crystal & space group & system & method & longest center-to-vertex distance in the In coordination polyhedron [angstrom] & ε⊥ (normal to the (100) plane) [%] \\
\hline
In2Ga2SeTe3 & Fmm2, orthorhombic & +1.5% biaxial strain parallel to (100) & DFT (r2SCAN) & 2.840 & -0.499 \\